{"compound": "oxygen-deficient antipolar Pbca ZrO2 with cation fractions of 6.25% Gd and 3.12% Ce compensated by vacancies at 1.56% of the oxygen positions", "system": "stress-free, one quasi-random Zr29Gd2CeO63 cell", "method": "r2SCAN+rVV10", "remark": "not checked against measurements", "shortest edge of the pseudocubic cell [Å]": 5.075, "middle edge of the pseudocubic cell [Å]": 5.137, "longest edge of the pseudocubic cell [Å]": 5.282}
{"compound": "orthorhombic Pbca (antipolar) HfO2 doped with V at a 12.5% cation-site fraction, charge balanced by cation vacancies at a 3.12% cation-site fraction", "system": "stress-free, one quasi-random Hf27V4O64 cell", "method": "LDA", "remark": "not checked against measurements", "shortest edge of the pseudocubic cell [Å]": 4.895, "middle edge of the pseudocubic cell [Å]": 4.982, "longest edge of the pseudocubic cell [Å]": 5.137}
{"compound": "Mn-doped antipolar orthorhombic Pbca ZrO2 with 3.12% Mn on the cation sites and 1.56% charge-compensating O vacancies on the O sites", "system": "stress-free, one quasi-random Zr31MnO63 cell", "method": "r2SCAN+rVV10", "remark": "not checked against measurements", "shortest edge of the pseudocubic cell [Å]": 5.030, "middle edge of the pseudocubic cell [Å]": 5.096, "longest edge of the pseudocubic cell [Å]": 5.257}
{"compound": "HfO2 in the monoclinic P21/c phase with cation-site fractions of 3.12% Y and 3.12% Sc and a compensating O-site vacancy fraction of 1.56%", "system": "stress-free, one quasi-random Hf30YScO63 cell", "method": "r2SCAN+rVV10", "remark": "not checked against measurements", "shortest edge of the pseudocubic cell [Å]": 5.107, "middle edge of the pseudocubic cell [Å]": 5.189, "longest edge of the pseudocubic cell [Å]": 5.264}